- reaction TiCl4* + SiH3* → TiCl3* + SiH3Cl* on Si-terminated C49-TiSi2(021) (axes a < c < b): harmonic transition-state theory on r²SCAN+rVV10//rev-vdW-DF2 (remark: the same calculation in rev-vdW-DF2 missed its lab check on barriers; a lower minimum lies just before the saddle; DFT didn't follow the whole path) lg(kf/s⁻¹) at 200 °C, site-normalised, unit coverages 3.2, lg(kf/s⁻¹) at 300 °C, site-normalised, unit coverages 4.7, lg(kf/s⁻¹) at 400 °C, site-normalised, unit coverages 5.8
- CCHCH(O)CHCCC* → CCHCH(O)CHCC* + C* on Ru(10-11): harmonic transition-state theory on optB88-vdW//rev-vdW-DF2 (remark: the same calculation in rev-vdW-DF2 missed its lab check on barriers) 200 °C forward rate constant, log10(k/s⁻¹) -1.7, 300 °C forward rate constant, log10(k/s⁻¹) 0.9, 400 °C forward rate constant, log10(k/s⁻¹) 2.8, log10 of the reverse reaction rate per site in s⁻¹ at unit coverages and 300 °C -5.9
- scission of chemisorbed CH3C(C)O into adsorbed CH3CC and adsorbed O on CsCl-type RuSi(110) with Ru/Si termination: harmonic transition-state theory on r²SCAN+rVV10//rev-vdW-DF2 (remark: the same calculation in rev-vdW-DF2 missed its lab check on barriers; the barrier may be far too high, as the path may not begin at the reactant's lowest pose) 200 °C forward rate constant, log10(k/s⁻¹) 6.5, 300 °C forward rate constant, log10(k/s⁻¹) 7.7, 400 °C forward rate constant, log10(k/s⁻¹) 8.6, log10 of the reverse reaction rate per site in s⁻¹ at unit coverages and 300 °C 4.7
- step in which adsorbed CH2C(CH)CH2 and adsorbed O react to give adsorbed CH2C(C)CH2 and adsorbed OH on Mo(111): harmonic transition-state theory on RPBE//rev-vdW-DF2 lg(kf/s⁻¹) at 200 °C, site-normalised, unit coverages 6.0, lg(kf/s⁻¹) at 300 °C, site-normalised, unit coverages 7.2, lg(kf/s⁻¹) at 400 °C, site-normalised, unit coverages 8.1, log10 of the reverse reaction rate per site in s⁻¹ at unit coverages and 300 °C 6.9
- the reaction COH* → CO* + H* on Rh(211): harmonic transition-state theory on rev-vdW-DF2 (remark: this method missed its lab check on barriers) 200 °C forward rate constant, log10(k/s⁻¹) 10.9, 300 °C forward rate constant, log10(k/s⁻¹) 11.1, 400 °C forward rate constant, log10(k/s⁻¹) 11.3, log10 of the reverse reaction rate per site in s⁻¹ at unit coverages and 300 °C 2.2
- the reaction CH3Cl* → CH3* + Cl* on Al-terminated θ-CuAl2(001): harmonic transition-state theory on RPBE//rev-vdW-DF2 200 °C forward rate constant, log10(k/s⁻¹) 9.0, 300 °C forward rate constant, log10(k/s⁻¹) 9.7, 400 °C forward rate constant, log10(k/s⁻¹) 10.2, log10 of the reverse reaction rate per site in s⁻¹ at unit coverages and 300 °C -7.5, log10 of the reactive sticking probability at 300 °C -5.4
- surface decomposition of SiI2* to SiI* + I* on the Si termination of Mo3Si(110): harmonic transition-state theory on rev-vdW-DF2 (remark: this method missed its lab check on barriers; no saddle, and the path may rise further) 200 °C forward rate constant, log10(k/s⁻¹) 12.0, 300 °C forward rate constant, log10(k/s⁻¹) 12.0, 400 °C forward rate constant, log10(k/s⁻¹) 12.1, log10 of the reverse reaction rate per site in s⁻¹ at unit coverages and 300 °C 12.6, log10 of the reactive sticking probability at 300 °C 0.0
- surface reaction Mo(OH)Cl4_ads + H_ads → MoCl4_ads + H2O_ads on Si-terminated tetragonal MoSi2(112): harmonic transition-state theory on rev-vdW-DF2 (remark: this method missed its lab check on barriers; the surface itself rearranges; the saddle is only one stage's, and another may be higher; DFT didn't follow the whole path) lg(kf/s⁻¹) at 200 °C, site-normalised, unit coverages -3.5, lg(kf/s⁻¹) at 300 °C, site-normalised, unit coverages -0.6, lg(kf/s⁻¹) at 400 °C, site-normalised, unit coverages 1.5, log10 of the reverse reaction rate per site in s⁻¹ at unit coverages and 300 °C 8.6
- IrO(CH2CHCHCH2)(ads) → IrO(ads) + CH2CHCHCH2(ads) on Ir(111): harmonic transition-state theory on optB88-vdW//rev-vdW-DF2 (remark: the same calculation in rev-vdW-DF2 missed its lab check on barriers) 200 °C forward rate constant, log10(k/s⁻¹) 7.1, 300 °C forward rate constant, log10(k/s⁻¹) 8.1, 400 °C forward rate constant, log10(k/s⁻¹) 8.8, log10 of the reverse reaction rate per site in s⁻¹ at unit coverages and 300 °C 3.2
- elementary step CH3C(CH2)(CH3)N* + * → CH3C(CH3)N* + CH2* on Al-terminated Al3Ta(110): harmonic transition-state theory on optB88-vdW//rev-vdW-DF2 (remark: the same calculation in rev-vdW-DF2 missed its lab check on barriers) 200 °C forward rate constant, log10(k/s⁻¹) 3.8, 300 °C forward rate constant, log10(k/s⁻¹) 5.5, 400 °C forward rate constant, log10(k/s⁻¹) 6.7, log10 of the reverse reaction rate per site in s⁻¹ at unit coverages and 300 °C 3.3
- the reaction CHNH* → CNH* + H* on Hf/N-terminated HfN(100): harmonic transition-state theory on RPBE//rev-vdW-DF2 (remark: the program warned about an electronic state) 200 °C forward rate constant, log10(k/s⁻¹) 1.1, 300 °C forward rate constant, log10(k/s⁻¹) 3.2, 400 °C forward rate constant, log10(k/s⁻¹) 4.7, log10 of the reverse reaction rate per site in s⁻¹ at unit coverages and 300 °C 6.6
- the reaction HCl* → Cl* + H* on Al-terminated Al3Ti(110): harmonic transition-state theory on optB88-vdW//rev-vdW-DF2 (remark: the same calculation in rev-vdW-DF2 missed its lab check on barriers) 200 °C forward rate constant, log10(k/s⁻¹) 10.7, 300 °C forward rate constant, log10(k/s⁻¹) 10.9, 400 °C forward rate constant, log10(k/s⁻¹) 11.0, log10 of the reverse reaction rate per site in s⁻¹ at unit coverages and 300 °C 0.6, log10 of the reactive sticking probability at 300 °C -0.6
- reaction Al(N(CH3)2)2(EtCp)* → Al(N(CH3)2)2* + (EtCp)* on Al-terminated RuAl(100): harmonic transition-state theory on RPBE//rev-vdW-DF2 200 °C forward rate constant, log10(k/s⁻¹) 10.3, 300 °C forward rate constant, log10(k/s⁻¹) 11.0, 400 °C forward rate constant, log10(k/s⁻¹) 11.5, log10 of the reverse reaction rate per site in s⁻¹ at unit coverages and 300 °C 6.7, log10 of the reactive sticking probability at 300 °C -2.8
- *CCN → *C2 + *N on the Al/Co-terminated CoAl(110) facet: harmonic transition-state theory on optB88-vdW//rev-vdW-DF2 (remark: the same calculation in rev-vdW-DF2 missed its lab check on barriers) 200 °C forward rate constant, log10(k/s⁻¹) -3.5, 300 °C forward rate constant, log10(k/s⁻¹) -0.9, 400 °C forward rate constant, log10(k/s⁻¹) 1.0
- the reaction Mo(N(CH3)2)4(NH2)* → Mo(HN(CH3)2)(N(CH3)2)3(NH)* on Mo/N-terminated β-Mo2N(001): harmonic transition-state theory on rev-vdW-DF2 (remark: this method missed its lab check on barriers) 200 °C forward rate constant, log10(k/s⁻¹) 1.1, 300 °C forward rate constant, log10(k/s⁻¹) 3.1, 400 °C forward rate constant, log10(k/s⁻¹) 4.5, common logarithm of the rate constant of the back reaction in s⁻¹ at 300 °C 0.3
- the reaction SiOC(CH3)(CHC(CH3)(O))* → acac* + Si* on Cu(111), acac: acetylacetonate: harmonic transition-state theory on r²SCAN+rVV10//rev-vdW-DF2 (remark: the same calculation in rev-vdW-DF2 missed its lab check on barriers) 200 °C forward rate constant, log10(k/s⁻¹) 5.3, 300 °C forward rate constant, log10(k/s⁻¹) 6.6, 400 °C forward rate constant, log10(k/s⁻¹) 7.5, log10 of the reverse reaction rate per site in s⁻¹ at unit coverages and 300 °C 10.1
- surface reaction Ta(NH)Br3(a) → Ta(NH)Br2(a) + Br(a) on the N termination of ε-TaN(10-11): harmonic transition-state theory on RPBE//rev-vdW-DF2 200 °C forward rate constant, log10(k/s⁻¹) 11.2, 300 °C forward rate constant, log10(k/s⁻¹) 11.4, 400 °C forward rate constant, log10(k/s⁻¹) 11.5, log10 of the reverse reaction rate per site in s⁻¹ at unit coverages and 300 °C -0.6
- *SiH2F2 → *SiH2F + *F on the Ni/Si-terminated NiSi(111) facet: harmonic transition-state theory on RPBE//rev-vdW-DF2 (remark: the reactant is unbound in this method, so this means little) 200 °C forward rate constant, log10(k/s⁻¹) 3.6, 300 °C forward rate constant, log10(k/s⁻¹) 4.9, 400 °C forward rate constant, log10(k/s⁻¹) 5.9
- Al–Br scission in adsorbed Al(N(CH3)2)3Br yielding surface-bound Al(N(CH3)2)3 and Br fragments on Al/Sc-terminated Al3Sc(111): harmonic transition-state theory on RPBE//rev-vdW-DF2 200 °C forward rate constant, log10(k/s⁻¹) 11.5, 300 °C forward rate constant, log10(k/s⁻¹) 12.1, 400 °C forward rate constant, log10(k/s⁻¹) 12.5, log10 of the reverse reaction rate per site in s⁻¹ at unit coverages and 300 °C 5.0
- the reaction Al(CH3)3* + RhCl3* → Al(CH3)3Cl* + RhCl2* on Al/Rh-terminated RhAl(110): harmonic transition-state theory on optB88-vdW//rev-vdW-DF2 (remark: the same calculation in rev-vdW-DF2 missed its lab check on barriers; close to its periodic image, so may depend on the cell's size; further bonds break past the saddle) lg(kf/s⁻¹) at 200 °C, site-normalised, unit coverages 9.2, lg(kf/s⁻¹) at 300 °C, site-normalised, unit coverages 9.6, lg(kf/s⁻¹) at 400 °C, site-normalised, unit coverages 9.9
- the reaction CH3OH* + Cl* → CH3O* + HCl* on W(110): harmonic transition-state theory on optB88-vdW//rev-vdW-DF2 (remark: the same calculation in rev-vdW-DF2 missed its lab check on barriers) lg(kf/s⁻¹) at 200 °C, site-normalised, unit coverages 1.6, lg(kf/s⁻¹) at 300 °C, site-normalised, unit coverages 3.9, lg(kf/s⁻¹) at 400 °C, site-normalised, unit coverages 5.5, log10 of the reverse reaction rate per site in s⁻¹ at unit coverages and 300 °C 9.8
- Ni(C2H5)Cl(ads) → NiCl(ads) + C2H5(ads) on Ni(111): harmonic transition-state theory on rev-vdW-DF2 (remark: this method missed its lab check on barriers) 200 °C forward rate constant, log10(k/s⁻¹) 7.0, 300 °C forward rate constant, log10(k/s⁻¹) 8.0, 400 °C forward rate constant, log10(k/s⁻¹) 8.7, log10 of the reverse reaction rate per site in s⁻¹ at unit coverages and 300 °C 10.9
- surface decomposition of HN(CH3)2* to N(CH3)2* + H* on the Si termination of TaSi2(10-12): harmonic transition-state theory on optB88-vdW//rev-vdW-DF2 (remark: the same calculation in rev-vdW-DF2 missed its lab check on barriers) 200 °C forward rate constant, log10(k/s⁻¹) 4.5, 300 °C forward rate constant, log10(k/s⁻¹) 6.0, 400 °C forward rate constant, log10(k/s⁻¹) 7.0, log10 of the reverse reaction rate per site in s⁻¹ at unit coverages and 300 °C 2.2, log10 of the reactive sticking probability at 300 °C -1.0
- the reaction SiHCl* → SiH* + Cl* on Si-terminated MnP-type RhSi(011) (axes b < a < c): harmonic transition-state theory on optB88-vdW//rev-vdW-DF2 (remark: the same calculation in rev-vdW-DF2 missed its lab check on barriers) 200 °C forward rate constant, log10(k/s⁻¹) 9.3, 300 °C forward rate constant, log10(k/s⁻¹) 9.9, 400 °C forward rate constant, log10(k/s⁻¹) 10.3, log10 of the reverse reaction rate per site in s⁻¹ at unit coverages and 300 °C 9.4